First-principles data

Calculations on the reaction O-Mn(EtCp)* + H2S → O-Mn(SH)* + EtCpH (co-reactant's ligand exchange; following O-H* + Mn(EtCp)2 → O-Mn(EtCp)* + EtCpH; the grafted Mn is bonded to one O and one OH of the surface) on α-cristobalite SiO₂(101) with single silanols (one OH per surface Si) at 4.9 per nm² (1.63 nm² cell) with rev-vdW-DF2//r2SCAN+rVV10 (remark: not checked against measurements) yield a reactant adsorption energy (negative if bound) of -0.48 eV, an energy of the separated products relative to the separated reactants of 0.18 eV, a reaction energy for the lowest-energy site found, between separated reactants and separated products of 0.02 eV, a reaction energy from separated reactants to adsorbed products, before desorption of -0.57 eV and an E_des of the gaseous product of 0.75 eV.

Calculations on the etch step (*Ge)SiCl3 + Cl(g) → *Ge• + SiCl4(g) (Cl• breaking the last Si-Ge back bond, from the Si side) on Ge(111) with every top Ge atom bearing a single H (1.25 nm² cell) with HSE06-D3(BJ)//r2SCAN+rVV10 (remark: not checked against measurements; its electronic state is in doubt; the gas has taken charge in one state, which semilocal DFT tends to put too low; without the halogen atom's spin-orbit coupling) yield a reactant adsorption energy before reaction (negative means binding) of -0.24 eV.

With rev-vdW-DF2//r2SCAN+rVV10, we obtain for the etch step F(g) → F (on the site's own Si), with none of the surface's bonds parted (the first reaction of F• near the Si-Si back bond of (*Si)3SiCl) on Si(111) with every top Si atom bearing a single Cl (1.15 nm² cell) (remark: not checked against measurements; the gas has taken charge in one state, which semilocal DFT tends to put too low) a reactant adsorption energy before reaction (negative means binding) of -0.86 eV.

With r2SCAN+rVV10, we obtain for the ligand transfer F* + GeCl4 → Cl* + GeFCl3, which hands Cl to a top Al atom (originally bonded to 2 O and 2 F) on fluorinated (0001)-oriented alpha-phase Al₂O₃, fluorine areal density 10.2×10¹⁴ cm⁻² (1.37 nm² cell) (remark: not checked against measurements; the starting site has a lower form) a reactant adsorption energy before reaction (negative means binding) of -0.46 eV, a ΔE (separated reactants → separated products) of 0.28 eV, a reaction energy from the separated reactants to the adsorbed products, before desorption of -0.42 eV and a desorption energy (E_des) of the gas-phase product of 0.70 eV.

Calculations on the ligand transfer F* + TiCl4 → Cl* + TiFCl3, which hands Cl to a top La atom (originally bonded to 9 F; already with 2 Cl in place of as many F) on LaF₃ (0001) surface (1.33 nm² cell) with r2SCAN+rVV10 (remark: not checked against measurements) yield a reactant adsorption energy before reaction (negative means binding) of -1.26 eV.

Calculations on the reaction N-WF3(NH2)2* + NH3 → N-WF2(NH2)3* + HF (co-reactant's ligand exchange; following N-H* + WF6 → N-WF5* + HF and then N-WF5* + NH3 → N-WF4(NH2)* + HF and then N-WF4(NH2)* + NH3 → N-WF3(NH2)2* + HF; the grafted W is bonded to one N of the surface; one surface proton has also moved) on β-Si3N4(0001) with 6.0 NH2 and 6.0 NH per nm² (1.50 nm² cell) with rev-vdW-DF2//r2SCAN+rVV10 (remark: not checked against measurements; includes a rearrangement of the surface; other bonds change too) yield an E_ads before reaction (negative = bound) of -0.54 eV.

Calculations on the reaction AsH2C(CH3)3(g) → AsHC(CH3)3* + H* (dissociative adsorption; AsHC(CH3)3 goes to the Ga atom and H to the As atom) at two top atoms that face each other across a trough (bare Ga and bare As) on bare GaAs(110) surface (1.35 nm² cell) with ωB97M-V//r2SCAN+rVV10 (remark: not checked against measurements) yield a reactant adsorption energy (negative if bound) of -1.05 eV and an E(product) − E(separated reactants) of -0.51 eV.